DFT (PBEsol) gives monoclinic Cd₅Hg₄S₆Te₄Zn [Cm, No. 8] an energy relative to the composition-weighted average of Hg₂Cd₃S₃Te₂ and Hg₂Zn₃S₃Te₂ in their R3m forms of -9.776 meV per atom.